According to HSE, Sr2YScAg4Zn4 (C2/m) has a formation energy of -0.27 eV atom⁻¹.